First-principles data

Within DFT-r2SCAN, tetragonal Pd3Ni2 (P4/m, #83) (element: Ni) is found to have a mean screening shift of Ni 2p3/2 of -1.20 eV.